1. Fe₁₄AlSi [P4/mmm, #123], Cr atom occupying a Fe lattice site (site 3 of 5), substituted fraction x = 1/28: r2SCAN+rVV10 (remark: doubtful: it includes the strain energy of another functional's geometry) energy of substitution 0.67 eV
2. (112̄0)-oriented LaPtBi surface [P6₃mc, #186], 4.7-Å-thick slab: r2SCAN+SOC valence band maximum below the vacuum level 3.95 eV
3. (1 1 0)-oriented V₅Cr₄Ni surface [P4/mmm, #123], 4.1-Å-thick slab: HSEsol (remark: doubtful: it includes the strain energy of another functional's geometry) specific surface energy 3.24 J/m2
4. Pt₃NiO₈ [R3̄m, #166], freestanding sheet, 2 monolayers: PBEsol conduction-band effective mass 2.38 m₀